Simulation summary

We ran r2SCAN meta-GGA on Rb4KNp3O12 (No. 229) and found that its energy of formation is -2.70 eV/atom. We ran r2SCAN meta-GGA on CaRh4Si2 (No. 136) and found that its nearest neighbours (Rh–Si) is 2.44 Å and its nearest neighbours (Ca–Si) is 2.91 Å. We ran r2SCAN meta-GGA on PdO2 (No. 136) and found that its hydrostatic bulk modulus is 210 GPa. When ordered SrPt3Sb0.5As0.5 (No. 59) is calculated with r2SCAN meta-GGA, the states at the Fermi level per eV per atom of its element (Sr 4d) is 0.19, the states at the Fermi level per eV per atom of its element (Pt 5d) is 0.32, the states at the Fermi level per eV per atom of its element (Sb 5s) is 0.032, the states at the Fermi level per eV per atom of its element (Sb 5p) is 0.32, the states at the Fermi level per eV per atom of its element (As 4s) is 0.034 and the states at the Fermi level per eV per atom of its element (As 4p) is 0.30.